DFT results

Calculations on monoclinic HLi₃O₄Te [P2₁/m] with HSE06+D3(BJ) yield a calculated widest gap in the density of states around EF of 5.023 eV and a calculated occupied-unoccupied gap of 5.023 eV.
Calculations on Ba3Pd2Ge4 [C2/m] with r2SCAN meta-GGA yield an atomic volume of 27.2 Å3/atom.
Calculations on an As_Pb center (site 1 of 2) in orthorhombic O₄Pb₃ [Pbam] (1 in 12) with r2SCAN meta-GGA yield a cell length b of 9.801 Å, a length of lattice vector c of 3.419 Å, an average of the 6 shortest interatomic distances from the doping site of 1.881 Å and an atomic volume change ΔΩ/Ω0 of -2.988 %.
Calculations on the (112̄0) surface plane of rhombohedral Co₂Fe₂Mn₃ [R3m] (3.6 Å film) with DFT (PBEsol) (remark: doubtful) yield an electronic density of states near the Fermi level (within about 0.2 eV) of 1.170 states/eV per atom, a spin polarization P close to the Fermi level of -12.75 % and a maximum local spin moment of 3.423 μB.
Calculations on Br substituting for Se (site 3 of 5) in NbMo3S3Se5 [Cm] (1 in 10) with r2SCAN+D3(BJ)+SOC (remark: doubtful: it includes the strain energy of another functional's geometry) yield a substitutional energy of 0.56 eV.
With HSE06 hybrid DFT, we obtain for a Vac_P⁰ center in monoclinic ordered AlP₀.₂₅As₀.₇₅ [Pm] (32-atom cell) a calculated widest gap in the density of states around EF of 0.816 eV, a calculated occupied-unoccupied gap of 0.440 eV, a net spin magnetic moment per cell of 1 μB and a maximum local spin moment of 0.088 μB.
Calculations on the (010) surface plane of orthorhombic Pd₅V [Cmmm] (17.1 Å film) with DFT (PBEsol) yield a γ_surf of 1.68 J/m^2.
Calculations on cubic BiC₂La₆Sb [Fm3̄m] with HSE06 hybrid DFT yield an electronic density of states near the Fermi level (within about 0.4 eV) of 0.581 states/eV per atom, a polycrystalline shear modulus in the Voigt-Reuss-Hill approximation of 43.39 GPa, an aggregate Young's modulus Y (VRH) of 107.0 GPa, an excess enthalpy over a mechanical mixture of Pm3̄m La₃CSb and Pm3̄m La₃CBi of 0.853 meV/atom, a Poisson's ratio (Voigt–Reuss–Hill average) of 0.233 and an aggregate compressional wave velocity VP of 4.210 km/s.
Calculations on the (001) surface of SrIrIn2 [Cmcm] (16.1 Å film) with r2SCAN meta-GGA yield a mean distance to the closest neighbouring atom of 2.820 Å, a film thickness (nucleus to nucleus) of 15.03 Å and a shortest interatomic distance of 2.677 Å.
Calculations on tetragonal Ga₂PdSrZn [I4̄m2] with HSE06 hybrid DFT (remark: doubtful: it includes the strain energy of another functional's geometry) yield a ΔHf of -0.56 eV/atom.
With DFT (PBEsol), we obtain for a Cu_Au center in hexagonal AuHfIn [P6̄m2] (1 in 12) a substitutional energy of 0.56 eV.
Calculations on a Fe_B center in hexagonal BMg₃N₃ [P6₃/mmc] (1 in 8) with DFT (PBEsol) (remark: doubtful) yield a net spin magnetic moment per cell of 0.415 μB and a maximum local spin moment of 0.780 μB.
Calculations on monoclinic Fe₃Ga₃HfIrRh₂Ti₂ [Cm] with DFT (PBEsol) yield a ΔHf of -0.65 eV/atom.
Calculations on a Li_Na center in cubic ClNaO₃ [P2₁3] (1 in 8) with HISS yield a calculated widest gap in the density of states around EF of 8.398 eV and a calculated occupied-unoccupied gap of 8.398 eV.
Calculations on a Vac_Pb⁰ center in monoclinic K₂PbSe₄Zr [P2/m] (32-atom cell, from the pure elements) with BLYP (remark: doubtful: it includes the strain energy of another functional's geometry) yield a formation enthalpy of 2.31 eV.
With DFT (PBEsol), we obtain for the (010) surface of Cu2SiTe3 [Fdd2] (6.2 Å film) a γ_surf of 0.30 J/m^2.
Calculations on the (110) surface plane of monoclinic HfMg₂O₄ [C2/m] (12.6 Å film) with DFT (PBEsol) yield an electron affinity (EA) of 2.45 eV.
With DFT-LDA, we obtain for a Ge_As center in monoclinic As₂BaO₈Zr [C2/m] (1 in 8) a net spin magnetic moment per cell of 1 μB and a maximum local spin moment of 0.688 μB.
With r2SCAN+rVV10, we obtain for a N_O center in tetragonal CsIrO₄Rb₂ [I4̄m2] (1 in 16) a net spin magnetic moment per cell of 7 μB and a maximum local spin moment of 0.780 μB.
Calculations on the (010) surface plane of monoclinic CoLaN₃ [C2/m] (6.0 Å film) with HSE06 hybrid DFT yield an electron affinity (EA) of 2.22 eV.
With HSE12s, we obtain for hexagonal HfInZr₆ [P6̄m2] an electronic density of states near the Fermi level (within about 0.4 eV) of 0.677 states/eV per atom.
Calculations on tetragonal Ni₇PtSi₄ [I4̄2m] with HSEsol yield an atomic volume of 12.2 Å3/atom.
With HSE06 hybrid DFT, we obtain for the (100) surface plane of tetragonal Cu₂Hf₂Pd [P4/mbm] (10.2 Å film) (remark: doubtful: it includes the strain energy of another functional's geometry) a γ_surf of 1.80 J/m^2.
With GAM, we obtain for the (11-20) surface of CaSb [P63/mmc] (14.2 Å film) (remark: doubtful: the k-mesh, or the interpolation on it, may be too coarse) a γ_surf of 0.47 J/m^2.